DFT results

(010)-oriented orthorhombic TaSr2RbO5 surface (space group Immm, No. 71), 12.5 Å thick by DFT-HSE06 => E_vac − E_CBM 2.65 eV
tetragonal AuFrI2Cl (space group I4/mmm, No. 139) by r2SCAN+D4 (remark: doubtful: it includes the strain energy of another functional's geometry) => formation energy -1.09 eV per atom
(11-20)-oriented rhombohedral Pt3Sc2Mg2 surface (space group R-3m, No. 166), 9.1 Å thick by DFT-HSE06 => average DOS within approximately ±0.2 eV of the Fermi level 0.440 states/eV per atom
orthorhombic Al2Ag3Au8 (space group Cmmm, No. 65), substitutional tin on the aluminum site (Sn_Al), 1/4 substitution by r2SCAN+SOC (remark: doubtful: it includes the strain energy of another functional's geometry) => substitution energy E_sub 1.25 eV
Ti2Ir2Au (space group P4/mbm), Pt substituting for Ir, 1 in 12 by DFT-r2SCAN => average DOS within approximately ±0.4 eV of the Fermi level 0.563 states/eV per atom
(110)-oriented orthorhombic RhGdSi surface (space group Pnma, No. 62), 3.7 Å thick by optPBE-vdW => average DOS within approximately ±0.2 eV of the Fermi level 0.876 states/eV per atom, spin polarisation of the electronic states near the Fermi level -31.75 %, maximum local spin moment 6.756 μ_B
monoclinic Ga2InP3 (space group C2, No. 5) by DFT-HSE06 => computed direct band gap 2.136 eV
(100)-oriented tetragonal Ag4BaSb2 surface (space group P42/mnm, No. 136), 8.5 Å thick by DFT-r2SCAN => specific surface energy 0.53 J/m2
orthorhombic InSc2F7 (space group Cmmm, No. 65), neutral fluorine interstitial (F_i), 30-atom cell, chemical potentials of the pure elements by DFT-r2SCAN => E_f -2.38 eV
Au3Cu7Ga4 (space group P-1), neutral Cu vacancy (next to 1 Au, 6 Cu and 4 Ga), 28-atom cell by DFT-r2SCAN => average outward relaxation of the first-neighbor shell around the defect -0.118 Å, largest host-atom relaxation distance 1.435 Å
(010)-oriented orthorhombic Ga2RhMg3 surface (space group Immm, No. 71), 8.8 Å thick by DFT-r2SCAN => specific surface energy 1.02 J/m2
(11-20)-oriented hexagonal CuYbSb surface (space group P63mc, No. 186), 8.9 Å thick by DFT-r2SCAN (remark: doubtful: it includes the strain energy of another functional's geometry) => specific surface energy 1.04 J/m2
orthorhombic AtCl3 (space group Cmc21, No. 36), substitutional oxygen on the chlorine site (O_Cl) (site 3 of 3), 1/24 substitution by HSE06+D3(BJ) => computed HOMO-LUMO gap 1.127 eV, total magnetic moment per cell 1 μ_B, maximum local spin moment 0.443 μ_B
(010)-oriented orthorhombic Sn2Au2CuAg surface (space group Cmme, No. 67), 19.9 Å thick by DFT-r2SCAN => average distance from each atom to its closest neighbor 2.743 Å, z_max − z_min of the slab's atomic positions 17.78 Å, separation of the closest pair of atoms 2.676 Å
(110)-oriented full-Heusler SnNi2Hf surface, 11.0 Å thick by DFT-PBEsol => average DOS within approximately ±0.2 eV of the Fermi level 0.727 states/eV per atom
(100)-oriented tetragonal GaNa3I4 surface (space group I4/mmm, No. 139), 12.8 Å thick by WC (remark: doubtful: it includes the strain energy of another functional's geometry) => specific surface energy 0.14 J/m2
rhombohedral BiNa2Cs (space group R-3m, No. 166), neutral argon interstitial (Ar_i), 32-atom cell, chemical potentials of the pure elements by DFT-PBEsol => E_f 0.52 eV
monoclinic In3BiS6 (space group P21/m, No. 11) by DFT-PBEsol => harmonic mean of the directional hole effective masses 2.369 m0
monoclinic VTa2TiSi8 (space group C2, No. 5), neutral missing silicon atom (Va_Si) (next to 2 Si, 4 Ta and 2 Ti), 36-atom cell, chemical potentials of the pure elements by r2SCAN+rVV10 (remark: doubtful: it includes the strain energy of another functional's geometry) => E_f -0.35 eV
tetragonal tin(II) oxide, substitutional bromine on the oxygen site (Br_O), 1/16 substitution by DFT (LDA) => average DOS within approximately ±0.4 eV of the Fermi level 0.101 states/eV per atom
(100)-oriented tetragonal AuCuRb2Cl2Br4 surface (space group I4/mmm, No. 139), 7.4 Å thick by HISS => ionization potential (IP) 7.02 eV
hexagonal NiSr3 (space group P6322, No. 182) by DFT-PBEsol => volume per atom 38.7 Å^3/atom
tetragonal ZrHf4C5 (space group I4/m, No. 87) by DFT-PBEsol => average DOS within approximately ±0.2 eV of the Fermi level 0.138 states/eV per atom
(100)-oriented tetragonal NiFeCaSi2 surface (space group I-4m2, No. 119), 5.8 Å thick by WC => magnetic moment per atom 0.32 μB per atom
(11-20)-oriented trigonal ScY2N3 surface (space group P-3m1, No. 164), 8.4 Å thick by DFT-HSE06 => computed E_gap 1.04 eV
orthorhombic Ag5Au2Pd (space group Pbam, No. 55), neutral antisite gold on the palladium sublattice (Au_Pd), supercell size: 32 atoms by DFT-HSE06 => average DOS within approximately ±0.4 eV of the Fermi level 0.248 states/eV per atom
orthorhombic Ag6TiZr2Hf3 (space group Cmm2, No. 35) by r2SCAN+SOC => computed E_gap 0.00 eV
(111)-oriented L12 ZnCu3 surface, 6.3 Å thick by DFT-HSE06 (remark: doubtful: it includes the strain energy of another functional's geometry) => specific surface energy 1.17 J/m2
Mn3Zr3Ge2Si, slab model of the (10-10) surface, thickness ≈ 11 Å, indices referred to the ordered cell by DFT-HSE06 => average DOS within approximately ±0.2 eV of the Fermi level 0.280 states/eV per atom, spin polarisation of the electronic states near the Fermi level -24.98 %, maximum local spin moment 3.816 μ_B
PdNb2S2Se4 (space group C2/m), sheet, 1 layer by r2SCAN+rVV10 => formation energy -0.81 eV per atom
(101)-oriented tetragonal SnZr2 surface (space group I4/mcm, No. 140), 10.9 Å thick by DFT-HSE06 => computed E_gap 0.00 eV
(100)-oriented tetragonal CdKAs surface (space group P4/nmm, No. 129), 6.8 Å thick by DFT-PBEsol => specific surface energy 0.48 J/m2